First-principles data

formula & system & method & remark & solute binding energy relative to a substitutional site in bulk NiAl, negative if bound [eV] \\
\hline
Mg substituting for Ni at the Σ3 (112)[1-10] symmetric tilt grain boundary in NiAl with the CsCl structure & solute swapped for a Ni atom 2.4 Å from the plane of the boundary, one per 0.80 nm² of boundary area & r²SCAN & not checked against measurements & 0.05 \\